Computed values

CuSi2N3 (No. 36), (110) surface plane, thickness t = 4.7 Å
functional: r2SCAN meta-GGA
surface energy per unit area: 1.67 J m⁻²

Cu2Al3 (No. 164), (0001) surface plane, thickness t = 15.0 Å
functional: DFT-LDA
remark: doubtful: it includes the strain energy of another functional's geometry
surface energy per unit area: 1.40 J m⁻²

Fe2PtNi9 (P-3m1), (0001) surface, 18.6 Å film
functional: EAM (force field)
surface energy per unit area: 1.71 J m⁻²

aluminum arsenide (AlAs), (110) surface plane, thickness t = 8.1 Å
functional: rSCAN
remark: doubtful: it includes the strain energy of another functional's geometry
surface energy per unit area: 0.84 J m⁻²

wurtzite gallium antimonide, (10-10) surface plane, thickness t = 11.2 Å
functional: r2SCAN meta-GGA
surface energy per unit area: 0.48 J m⁻²

RbLiF2 (C2/c), (001) surface, 7.7 Å film
functional: DFT (PBE)
remark: doubtful: it includes the strain energy of another functional's geometry
surface energy per unit area: 0.35 J m⁻²

white tin (tin), (110) surface plane, thickness t = 10.3 Å
functional: DFT (PBEsol)
surface energy per unit area: 0.66 J m⁻²
lab value: Sn (I41/amd): mean surface energy = 0.685 J/m² (at the melting point)

CuPt-ordered GaAs0.5Sb0.5, (11-20) surface plane, thickness t = 6.4 Å
functional: DFT (PBE)
surface energy per unit area: 0.49 J m⁻²

ordered In0.75Ga0.25Sb (No. 8), (010) surface plane, thickness t = 4.6 Å
functional: PET-OMat-S (machine-learned potential)
surface energy per unit area: 0.31 J m⁻²

strontium hydride (SrH2) (No. 225), (110) surface plane, thickness t = 8.3 Å
functional: WC
surface energy per unit area: 0.52 J m⁻²

rock-salt PbSe (Fm-3m), (001) surface, 12.2 Å film
functional: DFT (PBE)
remark: doubtful: it includes the strain energy of another functional's geometry
surface energy per unit area: 0.16 J m⁻²

FePd2Ni4 (C2/m), (100) surface, 12.7 Å film
functional: PET-OMat-S (machine-learned potential)
surface energy per unit area: 2.02 J m⁻²

Pb4SnSe5 (No. 166), (11-20) surface plane, thickness t = 8.7 Å
functional: DFT (PBE)
surface energy per unit area: 0.23 J m⁻²

W2MoSiGe5 (No. 5), (001) surface plane, thickness t = 6.7 Å
functional: DFT (PBEsol)
surface energy per unit area: 1.65 J m⁻²

zinc-blende cadmium oxide, (110) surface plane, thickness t = 10.9 Å
functional: PET-OMAD-S (machine-learned potential)
surface energy per unit area: 0.83 J m⁻²
lab value: CdO (Fm-3m): mean surface energy = 0.5 J/m² (rough surface enthalpy from heat of dissolution of powder, heat of solution calorimetry)

Cd2ZnS2Se (No. 44), (010) surface plane, thickness t = 6.1 Å
functional: PET-MAD-S 1.6 (machine-learned potential)
surface energy per unit area: 0.51 J m⁻²

TiPdSi2 (No. 11), (010) surface plane, thickness t = 7.1 Å
functional: DFT (PBEsol)
remark: doubtful: it includes the strain energy of another functional's geometry
surface energy per unit area: 1.60 J m⁻²

Al2CS (No. 156), (11-20) surface plane, thickness t = 6.9 Å
functional: r2SCAN meta-GGA
remark: doubtful: it includes the strain energy of another functional's geometry
surface energy per unit area: 1.22 J m⁻²

HfReSi (No. 189), (10-10) surface plane, thickness t = 12.0 Å
functional: DFT (PBEsol)
surface energy per unit area: 3.09 J m⁻²

Ti2CrN3 (P-3m1), (10-10) surface, 5.1 Å film
functional: DFT-LDA
remark: doubtful: it includes the strain energy of another functional's geometry
surface energy per unit area: 3.05 J m⁻²

Fe6Co5Ni (No. 65), (010) surface plane, thickness t = 17.8 Å
functional: r2SCAN meta-GGA
surface energy per unit area: 2.56 J m⁻²

B4 magnesium oxide, (10-10) surface plane, thickness t = 8.6 Å
functional: SevenNet-l3i5 (machine-learned potential)
surface energy per unit area: 1.23 J m⁻²
lab value: MgO (Fm-3m): mean surface energy = 1.15 J/m² (surface enthalpy, heat of solution)

AlCu (No. 166), (11-20) surface plane, thickness t = 5.5 Å
functional: EAM (force field)
surface energy per unit area: 1.46 J m⁻²

BAlN2 (No. 156), (11-20) surface plane, thickness t = 7.1 Å
functional: CHGNet 0.3.0 (machine-learned potential)
surface energy per unit area: 0.33 J m⁻²

CoNiGe2 (No. 26), (010) surface plane, thickness t = 17.6 Å
functional: PET-OMAD-S (machine-learned potential)
surface energy per unit area: 2.12 J m⁻²

monoclinic zirconia, (010) surface plane, thickness t = 7.9 Å
functional: DFT (PBE)
surface energy per unit area: 2.19 J m⁻²
lab value: ZrO2 (monoclinic, P21/c): mean surface energy = 3.4 J/m² (surface enthalpy, anhydrous surface, averaged over facets, calorimetry on nanoparticles)

MnP-type palladium monosilicide, (001) surface plane, thickness t = 12.2 Å
functional: DFT (PBE)
remark: doubtful: it includes the strain energy of another functional's geometry
surface energy per unit area: 1.60 J m⁻²

RhCo2 (No. 71), (010) surface plane, thickness t = 7.2 Å
functional: DFT-LDA
remark: doubtful: it includes the strain energy of another functional's geometry
surface energy per unit area: 2.95 J m⁻²

Mn3As2 (No. 12), (010) surface plane, thickness t = 3.5 Å
functional: DFT (PBEsol)
surface energy per unit area: 1.31 J m⁻²

SrMn2P2 (No. 164), (11-20) surface plane, thickness t = 5.7 Å
functional: MACE-MPA-0 (machine-learned potential)
surface energy per unit area: 1.04 J m⁻²

MoCu2Al (No. 123), (110) surface plane, thickness t = 5.9 Å
functional: PET-OMAD-S (machine-learned potential)
surface energy per unit area: 1.91 J m⁻²

Ta2NbSi6 (No. 21), (001) surface plane, thickness t = 19.8 Å
functional: SevenNet-0 (machine-learned potential)
surface energy per unit area: 1.56 J m⁻²